the aqueous cleavage of the Ge-Si bond of Ge(GeH3)2(OH)-SiH3 (a cluster model of SiGe) by water, 3 further explicit waters, in pure water, an alternative to the lowest path found, direct path with no adduct by r²SCAN-D4/SMD//B3LYP-D4 (remark: this method missed its lab check; rough, as a constrained structure stands in for a saddle; ωB97M-V's barriers for Ge and SiGe are far above those from measured etch rates) -> Gibbs free energy barrier at 25 °C (largest rise from the reactants or any preceding minimum) 158.4 kJ mol⁻¹
Sn–O bond cleavage by F⁻ in the tin silicate cluster model Sn(OH)3-OSi(OH)3 in aqueous solution, 3 additional explicit water molecules, 1 M etchant, pathway in which the metal first binds the incoming group by ωB97M-V/C-PCM//B3LYP-D4 (remark: this method missed its lab check; the metal has fewer neighbors than in many solids, so may react far more easily than its film; the metal may hold too few waters; ωB97M-V's barriers on metals are below measured ones; forms with a further bridge, which can be much lower, were left out) -> Gibbs free energy barrier at 25 °C (largest rise from the reactants or any preceding minimum) 32.5 kJ mol⁻¹, log10 of the reaction rate per bond in 1/s from the Eyring equation at 25 °C with 1 M etchant 7.1
aqueous cleavage of the Si-O bond of SiH2(OH)-OSiH3 (a cluster model of hydrogen silsesquioxane) by water (helped by H3PO4), 3 extra explicit H2O, [etchant] = 1 M, direct, adduct-free alternative to the lowest pathway found by ωB97M-V/SMD//B3LYP-D4 (remark: this method missed its lab check) -> Gibbs free energy barrier at 25 °C (largest rise from the reactants or any preceding minimum) 81.4 kJ mol⁻¹
aqueous-phase B–F bond cleavage in [B(OH)3-F]⁻ by H2O with assistance from HF, 3 further explicit waters, etchant at 1 mol/L, an alternative to the lowest path found, dissociative path by ωB97M-V/SMD//B3LYP-D4 (remark: this method missed its lab check) -> Gibbs free energy barrier at 25 °C (largest rise from the reactants or any preceding minimum) 34.8 kJ mol⁻¹
aqueous cleavage of the Si-H bond of Si(SiH3)3-H (a cluster model of silicon) by F⁻ with NH4⁺, 3 extra explicit H2O, [preassociated etchant] = 1 M, associative mechanism by ωB97M-V/C-PCM//B3LYP-D4 (remark: this method missed its lab check) -> Gibbs free energy barrier at 25 °C (largest rise from the reactants or any preceding minimum) 104.6 kJ mol⁻¹, log10(k_Eyring/s⁻¹) per bond at 25 °C with 1 mol/L pre-associated etchant -5.5
gallium silicate wet-etch step in which aqueous OH⁻ cleaves the Ga–O bond of the model cluster [Ga(OH)3-OSi(OH)3]⁻, 3 more waters included explicitly, 1 mol dm⁻³ etchant, proceeds by hydrolysis by r²SCAN-D4/SMD//B3LYP-D4 (remark: this method missed its lab check; continuum solvation is poor at so high a charge; the metal has fewer neighbors than in many solids, so may react far more easily than its film; the metal may hold too few waters; ωB97M-V's barriers on metals are below measured ones; forms with a further bridge, which can be much lower, were left out) -> Gibbs free energy barrier at 25 °C (largest rise from the reactants or any preceding minimum) 36.3 kJ mol⁻¹, log10 of the reaction rate per bond in 1/s from the Eyring equation at 25 °C with 1 M etchant 6.4
hydrolytic Si–N scission by the acid H3O⁺(aq) in a Si(NH2)2F-NHSiH3 cluster representing silicon nitride, microsolvated by 2 extra waters, 1 mol/L etchant, associative route, not the most favorable path found by DLPNO-CCSD(T)/CBS//B3LYP-D4 plus ωB97M-V/SMD solvation (remark: this method missed its lab check; rough, as a constrained structure stands in for a saddle; ωB97M-V's Si-N barriers are far below those from measured etch rates) -> Gibbs free energy barrier at 25 °C (largest rise from the reactants or any preceding minimum) 72.8 kJ mol⁻¹
cleavage of the Si–O bond by aqueous HF2⁻ in the Si(OH)F2-OSi(OH)3 cluster model of SiO2, 3 additional explicit water molecules, 1 M etchant, associative mechanism by ωB97M-V/SMD//B3LYP-D4 (remark: this method missed its lab check) -> Gibbs free energy barrier at 25 °C (largest rise from the reactants or any preceding minimum) 45.5 kJ mol⁻¹, log10 of the reaction rate per bond in 1/s from the Eyring equation at 25 °C with 1 M etchant 4.8, base-10 logarithm of the second-order rate constant per bond in L/(mol·s) from the Eyring equation at 25 °C and infinite dilution 8.5
cleavage of the Si–O bond by H2O2 (O–O bond retained) in water for the Si(OH)F2-OSiH3 cluster model of SiO2, 3 additional explicit water molecules, 1 M etchant, associative mechanism by ωB97M-V/SMD//B3LYP-D4 (remark: this method missed its lab check) -> Gibbs free energy barrier at 25 °C (largest rise from the reactants or any preceding minimum) 67.1 kJ mol⁻¹, log10 of the reaction rate per bond in 1/s from the Eyring equation at 25 °C with 1 M etchant 1.0, base-10 logarithm of the second-order rate constant per bond in L/(mol·s) from the Eyring equation at 25 °C and infinite dilution 1.0
aqueous-phase Si–Si bond scission by water (aided by H3PO4) in the Si(SiH3)(OH)2-SiH3 cluster model of Si, microsolvated by 3 extra waters, 1 mol/L etchant, associative route, not the most favorable path found by r²SCAN-D4/SMD//B3LYP-D4 (remark: this method missed its lab check) -> Gibbs free energy barrier at 25 °C (largest rise from the reactants or any preceding minimum) 88.2 kJ mol⁻¹
OH⁻-mediated Si–N bond breaking in the Si(OH)3-NH2 cluster model of silicon nitride in water, 3 additional explicit water molecules, 1 M etchant, associative mechanism by r²SCAN-D4/SMD//B3LYP-D4 (remark: this method missed its lab check; ωB97M-V's Si-N barriers are far below those from measured etch rates) -> Gibbs free energy barrier at 25 °C (largest rise from the reactants or any preceding minimum) 50.9 kJ mol⁻¹, log10 of the reaction rate per bond in 1/s from the Eyring equation at 25 °C with 1 M etchant 3.9
Si–H bond cleavage in Si(OH)3-H by HF in aqueous solution, microsolvated by 3 extra waters, 1 mol/L etchant, associative route, not the most favorable path found by ωB97M-V/C-PCM//B3LYP-D4 (remark: this method missed its lab check) -> Gibbs free energy barrier at 25 °C (largest rise from the reactants or any preceding minimum) 82.9 kJ mol⁻¹
the aqueous cleavage of the Ga-P bond of GaCl2(H2O)-PH2 (a cluster model of GaP) by water, 3 further explicit waters, in pure water, hydrolysis by LC-ωPBE-D3(BJ)/SMD//B3LYP-D4 (remark: this method missed its lab check; the metal has fewer neighbors than in many solids, so may react far more easily than its film; the metal may hold too few waters; ωB97M-V's barriers on metals are below measured ones) -> Gibbs free energy barrier at 25 °C (largest rise from the reactants or any preceding minimum) 48.3 kJ mol⁻¹, log10 of the Eyring rate constant per bond (s⁻¹) in pure water at 25 °C 4.3
the aqueous oxidation of the Si-Si bond of Si(OH)3-SiH3 (a cluster model of silicon) by HO2⁻, 6 further explicit waters, etchant at 1 mol/L, multistep oxidation by ωB97M-V/C-PCM//B3LYP-D4 (remark: this method missed its lab check) -> Gibbs free energy barrier at 25 °C (largest rise from the reactants or any preceding minimum) 42.0 kJ mol⁻¹, log10 of the reaction rate per bond in 1/s from the Eyring equation at 25 °C with 1 M etchant 5.4
wet-etch step in which HF in water breaks the Ga-P bond of the GaP cluster model GaCl2(H2O)-PH2, 3 additional explicit water molecules, 1 M etchant, pathway in which the metal first binds the incoming group by ωB97M-V/SMD//B3LYP-D4 (remark: this method missed its lab check; the metal has fewer neighbors than in many solids, so may react far more easily than its film; the metal may hold too few waters; ωB97M-V's barriers on metals are below measured ones) -> Gibbs free energy barrier at 25 °C (largest rise from the reactants or any preceding minimum) 45.3 kJ mol⁻¹, log10 of the reaction rate per bond in 1/s from the Eyring equation at 25 °C with 1 M etchant 4.9
silicon–carbon bond cleavage by the F⁻ ion in water for SiC or SiCO modeled as the cluster Si(OH)3-CH2SiH3, 3 additional explicit water molecules, 1 M etchant, associative mechanism by ωB97M-V/C-PCM//B3LYP-D4 (remark: this method missed its lab check) -> Gibbs free energy barrier at 25 °C (largest rise from the reactants or any preceding minimum) 125.6 kJ mol⁻¹, log10 of the reaction rate per bond in 1/s from the Eyring equation at 25 °C with 1 M etchant -9.2
the aqueous cleavage of the Si-O bond of SiF3-OB(OH)2 (a cluster model of borosilicate glass) by F⁻, 3 further explicit waters, etchant at 1 mol/L, associative path by r²SCAN-D4/SMD//B3LYP-D4 (remark: this method missed its lab check) -> Gibbs free energy barrier at 25 °C (largest rise from the reactants or any preceding minimum) 25.5 kJ mol⁻¹, log10 of the reaction rate per bond in 1/s from the Eyring equation at 25 °C with 1 M etchant 8.3
oxidation of the Ge–Si bond in the SiGe cluster model GeF3-SiH3 by H2O2 in aqueous solution, 3 extra explicit H2O, [etchant] = 1 M, multistep oxidation, not the lowest path found by ωB97M-V/C-PCM//B3LYP-D4 (remark: this method missed its lab check; rough, as a constrained structure stands in for a saddle; ωB97M-V's barriers for Ge and SiGe are far above those from measured etch rates) -> Gibbs free energy barrier at 25 °C (largest rise from the reactants or any preceding minimum) 77.3 kJ mol⁻¹
the aqueous cleavage of the Si-Si bond of SiF3-SiH3 (a cluster model of silicon) by HF, 3 further explicit waters, etchant at 1 mol/L, associative path by ωB97M-V/C-PCM//B3LYP-D4 (remark: this method missed its lab check; a lower path may exist) -> Gibbs free energy barrier at 25 °C (largest rise from the reactants or any preceding minimum) 114.2 kJ mol⁻¹, log10 of the reaction rate per bond in 1/s from the Eyring equation at 25 °C with 1 M etchant -7.2
aqueous oxidation of the Si-C bond of SiF3-CH3 (a cluster model of a low-k organosilicate) by H2O2 with F⁻, 3 extra explicit H2O, preassociated etchant at 1 mol/L, multistep oxidation by DLPNO-CCSD(T)/CBS//B3LYP-D4 plus ωB97M-V/SMD solvation (remark: this method missed its lab check) -> ΔG‡ at 25 °C (maximum rise in G from the reactants or any prior on- or off-path minimum) 143.3 kJ mol⁻¹, log10(k_Eyring/s⁻¹) per bond at 25 °C with 1 mol/L pre-associated etchant -12.3
aqueous SiF3-CH2SiH3 + OH⁻ reaction (Si-C bond broken, SiC or SiCO cluster model), 3 additional explicit water molecules, 1 M etchant, associative mechanism by r²SCAN-D4/SMD//B3LYP-D4 (remark: this method missed its lab check) -> Gibbs free energy barrier at 25 °C (largest rise from the reactants or any preceding minimum) 121.4 kJ mol⁻¹, log10 of the reaction rate per bond in 1/s from the Eyring equation at 25 °C with 1 M etchant -8.5
cleavage of the Ga–O bond by H2O2 (O–O bond retained) in water for the Ga(OH)F(H2O)-OGa(OH)2(H2O) cluster model of Ga2O3, 3 additional explicit water molecules, 1 M etchant, pathway in which the metal first binds the incoming group by LC-ωPBE-D3(BJ)/SMD//B3LYP-D4 (remark: this method missed its lab check; the metal has fewer neighbors than in many solids, so may react far more easily than its film; the metal may hold too few waters; ωB97M-V's barriers on metals are below measured ones; forms with a further bridge, which can be much lower, were left out) -> Gibbs free energy barrier at 25 °C (largest rise from the reactants or any preceding minimum) 48.0 kJ mol⁻¹, log10 of the reaction rate per bond in 1/s from the Eyring equation at 25 °C with 1 M etchant 4.4
the aqueous cleavage of the B-O bond of B(OH)2-OSi(OH)3 (a cluster model of borosilicate glass) by HF with H3O⁺, 3 further explicit waters, etchant at 1 mol/L, its parts already together, an alternative to the lowest path found, associative path by ωB97M-V/SMD//B3LYP-D4 (remark: this method missed its lab check) -> Gibbs free energy barrier at 25 °C (largest rise from the reactants or any preceding minimum) 46.7 kJ mol⁻¹
the aqueous oxidation of the Si-H bond of Si-H on the dimer of a nine-atom cage cut from Si(100) and capped with H (a cluster model of silicon) by H2O2, 3 further explicit waters, etchant at 1 mol/L, multistep oxidation by ωB97M-V/SMD//B3LYP-D4 (remark: this method missed its lab check) -> Gibbs free energy barrier at 25 °C (largest rise from the reactants or any preceding minimum) 139.6 kJ mol⁻¹, log10 of the reaction rate per bond in 1/s from the Eyring equation at 25 °C with 1 M etchant -11.7, base-10 logarithm of the second-order rate constant per bond in L/(mol·s) from the Eyring equation at 25 °C and infinite dilution -11.7
wet-etch step in which HCl in water breaks the Ge-O bond of the GeO2 cluster model Ge(OGeH3)(OH)2-OGeH3, 3 extra explicit H2O, [preassociated etchant] = 1 M, associative mechanism by ωB97M-V/SMD//B3LYP-D4 (remark: this method missed its lab check) -> Gibbs free energy barrier at 25 °C (largest rise from the reactants or any preceding minimum) 19.6 kJ mol⁻¹, log10(k_Eyring/s⁻¹) per bond at 25 °C with 1 mol/L pre-associated etchant 9.4
hydrolytic Ti–N bond scission by H2O in aqueous solution (oxidised titanium nitride surface modelled as a Ti(OH)3-NHTi(OH)3 cluster), +3 explicit H2O, pure H2O, hydrolysis by r²SCAN-D4/SMD//B3LYP-D4 (remark: this method missed its lab check; the metal has fewer neighbors than in many solids, so may react far more easily than its film; the metal may hold too few waters; ωB97M-V's barriers on metals are below measured ones; forms with a further bridge, which can be much lower, were left out) -> Gibbs free energy barrier at 25 °C (largest rise from the reactants or any preceding minimum) 17.0 kJ mol⁻¹, log10 of the Eyring rate constant per bond (s⁻¹) in pure water at 25 °C 9.8
neutral hydrolysis of the Si–C bond of the SiC or SiCO model cluster Si(OH)3-CH2SiH3 in water, 4 further explicit waters, in pure water, an alternative to the lowest path found, dissociative path by r²SCAN-D4/SMD//B3LYP-D4 (remark: this method missed its lab check; rough, as a constrained structure stands in for a saddle) -> Gibbs free energy barrier at 25 °C (largest rise from the reactants or any preceding minimum) 177.7 kJ mol⁻¹
Si-O bond breaking on silicon (modeled by the cluster SiH2(SiH3)-OH) by an aqueous HF etchant, 3 additional explicit water molecules, 1 M etchant, associative mechanism by DLPNO-CCSD(T)/CBS//B3LYP-D4 plus ωB97M-V/SMD solvation (remark: this method missed its lab check) -> Gibbs free energy barrier at 25 °C (largest rise from the reactants or any preceding minimum) 71.2 kJ mol⁻¹, log10 of the reaction rate per bond in 1/s from the Eyring equation at 25 °C with 1 M etchant 0.3
the aqueous cleavage of the B-O bond of B(OH)2-OB(OH)2 (a cluster model of B2O3) by F⁻, 3 further explicit waters, etchant at 1 mol/L, associative path by ωB97M-V/SMD//B3LYP-D4 (remark: this method missed its lab check) -> Gibbs free energy barrier at 25 °C (largest rise from the reactants or any preceding minimum) 67.7 kJ mol⁻¹, log10 of the reaction rate per bond in 1/s from the Eyring equation at 25 °C with 1 M etchant 0.9, base-10 logarithm of the second-order rate constant per bond in L/(mol·s) from the Eyring equation at 25 °C and infinite dilution 0.9
cleavage of the Si–O bond by aqueous HF2⁻ in the SiF3-OSiH3 cluster model of SiO2, 3 additional explicit water molecules, 1 M etchant, associative mechanism by r²SCAN-D4/SMD//B3LYP-D4 (remark: this method missed its lab check; rough, as its top isn't a saddle) -> Gibbs free energy barrier at 25 °C (largest rise from the reactants or any preceding minimum) 26.3 kJ mol⁻¹, log10 of the reaction rate per bond in 1/s from the Eyring equation at 25 °C with 1 M etchant 8.2
breaking of the Si–N bond by aqueous H3PO4 in a Si(NHSiH3)(OSiH3)(OH)-NHSiH3 cluster representing silicon oxynitride, 3 additional explicit water molecules, 1 M etchant, associative mechanism by ωB97M-V/SMD//B3LYP-D4 (remark: this method missed its lab check; ωB97M-V's Si-N barriers are far below those from measured etch rates) -> Gibbs free energy barrier at 25 °C (largest rise from the reactants or any preceding minimum) 45.0 kJ mol⁻¹, log10 of the reaction rate per bond in 1/s from the Eyring equation at 25 °C with 1 M etchant 4.9, base-10 logarithm of the second-order rate constant per bond in L/(mol·s) from the Eyring equation at 25 °C and infinite dilution 4.9
cleavage of the Ge–Si bond by aqueous HF2⁻ in the Ge(SiH3)(OH)2-SiH3 cluster model of SiGe, no further explicit waters, etchant at 1 mol/L, associative path by DLPNO-CCSD(T)/CBS//B3LYP-D4 plus ωB97M-V/SMD solvation (remark: this method missed its lab check; with so few waters the separated reactants lie too high, so the etchant seems too reactive; ωB97M-V's barriers for Ge and SiGe are far above those from measured etch rates) -> Gibbs free energy barrier at 25 °C (largest rise from the reactants or any preceding minimum) 122.6 kJ mol⁻¹, log10 of the reaction rate per bond in 1/s from the Eyring equation at 25 °C with 1 M etchant -8.7